Relaxed structures from a DFT study of O on C's site at the C core of the 90° Shockley partial in SiC (F-43m)

They can include metastable forms and reference structures, such as a clean host or a free molecule. Learned potentials proposed many of the starting structures, and made any amorphous part.

The defect in the dipole's cell (C287OSi288), relaxed in r2SCAN:
576
Lattice="15.0888 -15.1411 0.0158 16.9147 15.1411 -0.0209 0 0 12.3218" pbc="T T T"
C 15.708 -12.927 0.024
Si 17.457 -12.288 0.02
C 12.055 -10.413 0.022
C 17.393 -10.401 0.011
Si 13.837 -9.778 0.018
C 8.444 -7.886 0.022
C 13.822 -7.882 0.01
Si 15.606 -7.255 0.006
Si 10.241 -7.241 0.009
Si 6.6 -4.698 0.016
C 27.804 -2.87 0.04
C 6.524 -2.806 0.011
Si 2.87 -2.197 0.021
C 2.613 -0.31 0.043
C 14.299 -0.311 -0.003
C 29.304 -0.326 0.019
Si 0.807 0.322 0.022
Si 6.051 0.359 0.022
C 27.265 2.175 0.029
Si 29.043 2.83 0.014
C 18.155 4.732 -0.006
C 23.56 4.66 0.025
C 12.866 4.771 -0.002
Si 19.953 5.349 -0.001
Si 25.357 5.325 0.015
Si 14.628 5.384 -0.004
C 19.967 7.248 0.001
C 14.632 7.263 0.002
Si 11.096 7.866 0.009
Si 16.398 7.892 -0.001
Si 21.757 7.88 0.009
C 11.064 9.738 0.031
C 16.357 9.779 0.002
C 21.731 9.784 0.001
Si 12.807 10.389 0.016
Si 18.123 10.409 -0.001
C 18.025 12.298 -0.002
Si 14.444 12.927 0.01
Si 24.407 -2.364 0.055
O 24.457 -0.617 0.054
Si 27.465 0.278 0.059
Si 10.916 0.503 0.134
Si 23.554 2.727 0.053
Si 8.815 0.505 1.165
C 9.409 -2.733 1.45
C 20.031 -10.369 1.53
C 16.49 -7.885 1.545
C 21.774 -7.883 1.529
Si 18.259 -7.254 1.54
Si 23.543 -7.29 1.539
C 18.289 -5.372 1.536
C 23.531 -5.438 1.54
C 12.967 -5.349 1.548
Si 20.063 -4.759 1.534
Si 9.367 -4.661 1.511
Si 14.772 -4.727 1.543
C 20.152 -2.876 1.525
C 14.881 -2.834 1.542
Si 21.93 -2.281 1.537
Si 16.7 -2.203 1.53
Si 11.338 -2.15 1.524
C 22.292 -0.412 1.476
C 16.949 -0.317 1.516
Si 18.783 0.307 1.485
Si 30.172 0.317 1.549
C 3.261 2.227 1.542
C 13.649 2.224 1.533
C 18.97 2.196 1.516
C 8.45 2.32 1.464
Si 20.808 2.793 1.52
Si 4.983 2.901 1.52
Si 10.201 2.95 1.52
Si 15.427 2.854 1.531
C 15.495 4.741 1.534
C 20.853 4.7 1.534
C 10.219 4.799 1.531
Si 6.697 5.4 1.504
Si 11.987 5.39 1.535
Si 17.276 5.37 1.534
C 22.671 7.24 1.549
C 11.983 7.257 1.544
C 17.289 7.261 1.538
Si 13.742 7.886 1.541
Si 19.07 7.889 1.54
C 13.704 9.765 1.546
C 19.038 9.786 1.541
Si 15.455 10.405 1.542
Si 20.819 10.427 1.54
C 15.36 12.289 1.539
Si 17.102 12.933 1.537
C 16.886 14.824 1.536
C 13.054 -12.929 1.57
Si 14.816 -12.294 1.565
C 14.74 -10.404 1.557
Si 11.139 -9.798 1.564
Si 16.507 -9.772 1.551
C 11.133 -7.882 1.553
Si 12.931 -7.25 1.551
Si 7.546 -7.235 1.564
C 7.549 -5.3 1.552
Si 25.265 -4.788 1.589
C 25.2 -2.89 1.636
C 3.822 -2.816 1.564
Si 26.918 -2.217 1.595
Si 5.608 -2.147 1.574
C 26.618 -0.375 1.606
C 5.336 -0.259 1.619
C 11.758 -0.297 1.585
Si 3.48 0.341 1.573
Si 13.503 0.332 1.552
C 24.446 2.048 1.605
Si 26.302 2.734 1.575
C 26.255 4.67 1.553
Si 22.663 5.311 1.562
Si 24.221 0.138 1.815
C 9.093 -0.276 2.893
Si 8.6 -2.104 3.023
C 19.587 -0.339 3.033
Si 21.411 0.253 2.976
Si 7.579 2.946 3.014
C 7.58 4.802 3.038
C 15.716 -12.926 3.105
Si 17.466 -12.287 3.101
C 12.062 -10.409 3.103
C 17.396 -10.403 3.091
Si 13.841 -9.775 3.096
Si 19.15 -9.763 3.081
C 8.444 -7.886 3.102
C 13.827 -7.881 3.09
C 19.131 -7.89 3.079
Si 15.609 -7.253 3.085
Si 20.893 -7.277 3.073
Si 10.238 -7.23 3.09
C 15.646 -5.363 3.081
C 20.9 -5.421 3.074
C 10.256 -5.301 3.074
Si 22.664 -4.849 3.081
Si 12.08 -4.701 3.087
Si 17.432 -4.734 3.076
Si 6.651 -4.64 3.098
C 22.675 -3.028 3.077
C 27.833 -2.883 3.104
C 12.165 -2.803 3.093
C 17.539 -2.846 3.069
C 6.645 -2.671 3.097
Si 2.864 -2.2 3.098
Si 14.025 -2.188 3.084
Si 19.333 -2.224 3.06
C 2.624 -0.308 3.099
C 14.3 -0.304 3.103
C 29.347 -0.322 3.085
Si 0.824 0.323 3.09
Si 10.866 0.349 3.087
Si 16.11 0.326 3.072
Si 27.51 0.29 3.069
C 21.681 2.143 3.072
C 11.016 2.24 3.054
C 16.289 2.215 3.067
C 27.276 2.188 3.106
C 5.824 2.35 3.072
Si 18.092 2.841 3.059
Si 29.05 2.836 3.089
Si 12.79 2.86 3.068
C 23.563 4.647 3.113
C 12.845 4.743 3.073
C 18.161 4.735 3.069
Si 25.36 5.324 3.094
Si 9.342 5.403 3.066
Si 14.617 5.37 3.074
Si 19.96 5.354 3.073
C 9.336 7.258 3.07
C 14.625 7.252 3.078
C 19.977 7.261 3.077
Si 11.098 7.87 3.081
Si 16.393 7.887 3.078
Si 21.773 7.898 3.084
C 11.073 9.737 3.095
C 16.354 9.774 3.08
C 21.762 9.824 3.079
Si 12.818 10.384 3.087
Si 18.12 10.407 3.079
C 18.021 12.296 3.076
Si 14.462 12.929 3.079
Si 6.013 0.498 3.221
Si 23.56 2.702 3.154
Si 24.346 -2.338 3.261
C 23.886 -0.535 3.755
Si 8.107 0.509 4.252
C 22.336 -0.504 4.388
C 8.439 2.32 4.548
Si 14.817 -12.296 4.647
C 14.74 -10.405 4.638
C 20.03 -10.366 4.63
Si 11.155 -9.775 4.641
Si 16.507 -9.773 4.632
C 11.142 -7.869 4.63
C 16.489 -7.886 4.626
C 21.777 -7.882 4.614
Si 18.259 -7.255 4.619
Si 23.545 -7.284 4.628
Si 7.545 -7.235 4.64
Si 12.937 -7.245 4.628
C 18.286 -5.376 4.617
C 23.544 -5.431 4.631
C 7.548 -5.303 4.637
C 12.971 -5.349 4.622
Si 20.059 -4.768 4.612
Si 9.364 -4.663 4.626
Si 14.774 -4.727 4.62
C 20.137 -2.894 4.606
C 3.805 -2.835 4.632
C 14.886 -2.838 4.616
C 9.402 -2.734 4.621
Si 21.909 -2.328 4.594
Si 26.969 -2.261 4.646
Si 11.295 -2.151 4.649
Si 16.699 -2.202 4.608
Si 5.573 -2.148 4.635
C 26.779 -0.372 4.609
C 16.948 -0.317 4.603
Si 13.439 0.344 4.639
Si 18.756 0.313 4.574
Si 30.191 0.316 4.621
C 3.254 2.227 4.632
C 13.637 2.226 4.612
C 18.957 2.203 4.598
Si 20.787 2.812 4.596
Si 4.979 2.907 4.624
Si 10.195 2.903 4.593
Si 15.425 2.851 4.606
C 15.492 4.739 4.613
C 20.845 4.714 4.614
C 26.285 4.717 4.635
C 10.215 4.77 4.6
Si 22.656 5.323 4.635
Si 6.699 5.398 4.59
Si 11.981 5.38 4.613
Si 17.275 5.366 4.611
C 22.668 7.247 4.626
C 11.98 7.25 4.62
C 17.287 7.257 4.617
Si 13.743 7.877 4.619
Si 19.069 7.885 4.619
C 13.707 9.752 4.622
C 19.034 9.779 4.618
Si 15.457 10.401 4.621
Si 20.813 10.418 4.619
C 15.367 12.288 4.62
Si 17.11 12.933 4.619
C 16.912 14.826 4.618
C 13.052 -12.931 4.653
Si 25.298 -4.821 4.668
C 25.287 -2.974 4.716
C 5.163 -0.285 4.689
C 11.578 -0.267 4.69
Si 3.418 0.333 4.659
C 24.577 2.131 4.73
Si 26.356 2.814 4.655
Si 25.028 0.252 4.956
C 7.825 -0.285 5.963
Si 21.504 0.259 6.007
C 17.534 -2.845 6.149
Si 19.331 -2.221 6.133
Si 8.318 -2.139 6.096
C 19.628 -0.339 6.078
Si 16.098 0.325 6.137
Si 27.579 0.266 6.139
C 16.281 2.214 6.147
C 21.693 2.157 6.116
C 5.875 2.254 6.149
C 11.073 2.348 6.148
Si 18.084 2.842 6.139
Si 7.588 2.931 6.101
C 7.579 4.787 6.124
Si 9.344 5.385 6.14
C 9.339 7.239 6.147
C 15.714 -12.926 6.19
Si 17.461 -12.286 6.184
C 12.057 -10.411 6.184
C 17.396 -10.398 6.173
Si 13.839 -9.776 6.179
Si 19.148 -9.745 6.163
C 8.443 -7.88 6.183
C 13.823 -7.881 6.171
C 19.136 -7.871 6.16
Si 15.607 -7.253 6.166
Si 20.905 -7.258 6.154
Si 10.241 -7.238 6.17
C 15.642 -5.362 6.162
C 20.925 -5.385 6.155
C 10.271 -5.326 6.154
Si 22.697 -4.791 6.167
Si 6.599 -4.697 6.176
Si 12.089 -4.713 6.162
Si 17.429 -4.734 6.155
C 22.754 -2.907 6.162
C 27.845 -2.913 6.182
C 6.523 -2.806 6.173
C 12.194 -2.821 6.158
Si 2.873 -2.199 6.185
Si 14.033 -2.194 6.156
C 2.621 -0.311 6.211
C 14.297 -0.31 6.155
C 29.373 -0.335 6.168
Si 0.82 0.322 6.193
Si 6.05 0.358 6.184
C 27.276 2.162 6.194
Si 23.549 2.754 6.204
Si 29.051 2.834 6.177
Si 12.825 2.904 6.152
C 18.155 4.733 6.152
C 23.553 4.679 6.182
C 12.865 4.772 6.155
Si 25.354 5.333 6.171
Si 14.628 5.383 6.156
Si 19.953 5.351 6.155
C 19.967 7.249 6.161
C 14.631 7.262 6.161
Si 11.101 7.853 6.167
Si 16.397 7.89 6.159
Si 21.757 7.88 6.166
C 11.079 9.713 6.191
C 16.357 9.777 6.163
C 21.73 9.784 6.161
Si 12.824 10.36 6.166
Si 18.124 10.408 6.161
C 18.027 12.297 6.162
Si 14.471 12.912 6.164
Si 24.524 -2.324 6.302
Si 10.916 0.503 6.295
C 25.063 -0.507 6.755
Si 8.816 0.504 7.326
C 26.581 -0.493 7.524
C 9.409 -2.732 7.611
C 22.144 -0.384 7.598
Si 18.759 0.31 7.639
C 8.45 2.317 7.625
C 13.054 -12.934 7.733
Si 14.816 -12.295 7.729
C 14.738 -10.406 7.719
C 20.03 -10.371 7.692
Si 11.132 -9.803 7.722
Si 16.506 -9.772 7.713
C 11.129 -7.886 7.714
C 16.489 -7.886 7.706
C 21.773 -7.887 7.691
Si 12.929 -7.253 7.712
Si 18.259 -7.253 7.7
Si 23.543 -7.301 7.699
Si 7.545 -7.232 7.724
C 23.538 -5.455 7.702
C 12.964 -5.351 7.708
C 18.287 -5.371 7.696
C 7.549 -5.299 7.713
Si 20.06 -4.758 7.692
Si 9.366 -4.661 7.672
Si 14.769 -4.728 7.703
C 20.139 -2.873 7.68
C 3.822 -2.817 7.727
C 14.876 -2.835 7.701
Si 21.91 -2.276 7.68
Si 26.959 -2.328 7.725
Si 16.691 -2.203 7.687
Si 5.608 -2.147 7.737
Si 11.339 -2.15 7.685
C 11.76 -0.297 7.746
C 16.935 -0.317 7.674
Si 3.481 0.341 7.74
Si 13.505 0.332 7.713
Si 30.172 0.313 7.712
C 3.262 2.226 7.705
C 13.649 2.225 7.694
C 18.962 2.198 7.675
Si 26.269 2.727 7.724
Si 20.795 2.801 7.675
Si 4.983 2.9 7.682
Si 10.201 2.947 7.681
Si 15.428 2.853 7.692
C 15.495 4.741 7.696
C 20.848 4.706 7.695
C 26.244 4.666 7.709
C 10.22 4.795 7.692
Si 22.656 5.323 7.721
Si 6.696 5.397 7.664
Si 11.988 5.384 7.697
Si 17.276 5.368 7.695
C 11.985 7.247 7.708
C 22.668 7.247 7.71
C 17.288 7.26 7.701
Si 13.743 7.879 7.705
Si 19.071 7.888 7.701
C 13.706 9.756 7.713
C 19.037 9.785 7.704
Si 15.457 10.398 7.706
Si 20.819 10.426 7.702
C 15.364 12.283 7.707
Si 17.105 12.93 7.703
C 16.885 14.822 7.707
Si 25.287 -4.848 7.764
C 25.261 -3.009 7.842
C 5.337 -0.26 7.783
C 24.378 2.103 7.797
Si 23.889 0.229 7.956
C 9.094 -0.277 9.054
Si 21.331 0.261 9.141
Si 19.148 -9.765 9.242
C 19.127 -7.893 9.239
Si 15.605 -7.258 9.246
Si 20.89 -7.282 9.232
C 15.641 -5.367 9.241
C 20.894 -5.425 9.231
C 10.256 -5.303 9.235
Si 22.658 -4.859 9.229
Si 12.079 -4.703 9.248
Si 17.425 -4.737 9.235
C 22.66 -3.036 9.212
C 17.527 -2.85 9.227
Si 14.024 -2.189 9.246
Si 19.313 -2.227 9.216
Si 8.601 -2.104 9.184
C 19.541 -0.339 9.197
C 29.26 -0.334 9.214
Si 10.867 0.348 9.249
Si 16.11 0.325 9.238
Si 27.389 0.265 9.18
C 21.655 2.148 9.238
C 11.017 2.239 9.216
C 16.289 2.213 9.23
C 27.239 2.162 9.247
C 5.824 2.348 9.233
Si 18.091 2.838 9.224
Si 29.032 2.819 9.242
Si 7.579 2.944 9.175
Si 12.791 2.858 9.23
C 12.845 4.74 9.237
C 18.161 4.733 9.233
C 7.579 4.798 9.199
Si 9.342 5.396 9.227
Si 14.617 5.369 9.238
Si 19.959 5.353 9.238
C 9.335 7.249 9.232
C 14.624 7.253 9.245
C 19.977 7.259 9.241
Si 16.393 7.885 9.243
Si 21.772 7.899 9.248
C 16.353 9.774 9.247
C 21.762 9.824 9.242
Si 18.119 10.406 9.244
C 18.019 12.295 9.243
Si 14.453 12.92 9.241
C 15.714 -12.928 9.268
Si 17.464 -12.289 9.264
C 12.048 -10.423 9.261
C 17.394 -10.405 9.252
Si 13.833 -9.783 9.257
C 8.441 -7.887 9.262
C 13.821 -7.888 9.25
Si 10.235 -7.232 9.25
Si 6.651 -4.64 9.26
C 27.829 -2.892 9.282
C 12.164 -2.804 9.255
C 6.645 -2.672 9.259
Si 2.862 -2.201 9.263
C 2.618 -0.309 9.265
C 14.301 -0.305 9.266
Si 0.814 0.322 9.258
Si 23.522 2.749 9.322
C 23.547 4.672 9.285
Si 25.352 5.324 9.253
Si 11.103 7.848 9.253
C 11.082 9.701 9.276
Si 12.817 10.367 9.259
Si 24.338 -2.363 9.355
Si 6.014 0.497 9.383
C 23.819 -0.536 9.733
Si 8.108 0.509 10.413
C 22.301 -0.522 10.505
Si 21.882 -2.347 10.727
C 8.44 2.319 10.71
Si 6.697 5.395 10.75
C 13.034 -12.936 10.806
Si 14.806 -12.302 10.805
C 14.732 -10.411 10.798
C 20.028 -10.368 10.791
Si 11.148 -9.785 10.801
Si 16.501 -9.777 10.792
C 11.137 -7.876 10.79
C 16.484 -7.89 10.786
C 21.773 -7.887 10.773
Si 18.253 -7.26 10.779
Si 23.541 -7.291 10.785
Si 7.544 -7.237 10.803
Si 12.933 -7.249 10.789
C 12.97 -5.352 10.783
C 18.278 -5.381 10.775
C 23.531 -5.438 10.785
C 7.549 -5.304 10.799
Si 20.048 -4.776 10.768
Si 25.283 -4.828 10.82
Si 9.364 -4.664 10.787
Si 14.773 -4.73 10.782
C 20.118 -2.9 10.756
C 3.805 -2.835 10.794
C 14.885 -2.84 10.779
C 9.402 -2.735 10.782
Si 26.935 -2.257 10.813
Si 11.296 -2.152 10.81
Si 16.699 -2.205 10.773
Si 5.573 -2.148 10.796
C 26.68 -0.365 10.785
C 5.162 -0.285 10.85
C 16.949 -0.319 10.775
Si 3.418 0.332 10.819
Si 13.44 0.343 10.803
Si 18.757 0.31 10.756
Si 30.12 0.311 10.781
C 3.254 2.226 10.792
C 13.638 2.225 10.775
C 18.955 2.2 10.769
Si 15.425 2.849 10.77
Si 20.782 2.806 10.772
Si 26.339 2.798 10.815
Si 4.978 2.905 10.785
Si 10.195 2.903 10.755
C 15.493 4.738 10.776
C 20.844 4.71 10.783
C 26.274 4.702 10.791
C 10.215 4.769 10.763
Si 22.652 5.328 10.808
Si 11.982 5.376 10.78
Si 17.275 5.365 10.775
C 11.981 7.245 10.792
C 22.666 7.249 10.793
C 17.288 7.256 10.78
Si 13.74 7.88 10.788
Si 19.069 7.884 10.782
C 13.701 9.76 10.798
C 19.034 9.778 10.781
Si 15.452 10.405 10.788
Si 20.813 10.417 10.781
C 15.352 12.295 10.787
Si 17.098 12.934 10.782
C 16.869 14.825 10.773
C 25.246 -2.964 10.855
C 11.578 -0.267 10.852
Si 24.908 0.228 10.93
C 24.547 2.102 10.88
C 7.826 -0.285 12.124
Si 21.569 0.233 12.205
Si 19.145 -9.749 12.323
C 19.13 -7.877 12.32
Si 20.896 -7.267 12.314
C 15.643 -5.363 12.324
C 20.906 -5.4 12.312
C 10.271 -5.328 12.315
Si 22.669 -4.817 12.32
Si 12.09 -4.714 12.324
Si 17.43 -4.736 12.318
C 22.692 -2.95 12.303
C 12.195 -2.822 12.32
C 17.54 -2.846 12.313
Si 14.035 -2.195 12.319
Si 19.341 -2.226 12.301
Si 8.319 -2.139 12.257
C 19.664 -0.346 12.254
Si 16.101 0.324 12.305
C 21.706 2.138 12.286
C 16.282 2.213 12.311
C 5.875 2.254 12.309
C 11.073 2.349 12.31
Si 18.085 2.841 12.307
Si 7.589 2.933 12.262
Si 12.825 2.904 12.315
C 7.579 4.789 12.285
Si 9.343 5.389 12.302
C 9.336 7.245 12.308
